Calculated properties

CrB-type nickel monoboride by r2SCAN → reflectance (450 nm) 51 %, reflectance (550 nm) 52 %, reflectance (633 nm) 50 %, reflectance (650 nm) 49 %